Calculated properties

DFT (PBEsol) run on Cl diffusing along the Rh(111)/TiN(111) CSL interface (N termination), matched at 16:13 surface cells, rotated by 13.9°, TiN strained by -0.4% and -0.4% (remark: the same calculation in r2SCAN missed its lab check; an idealized interface) finished: Cl_Rh–V_Rh pair migration barrier along [-101] = 1.92 eV, Cl_Rh–V_Rh pair migration barrier along [1-21] = 1.92 eV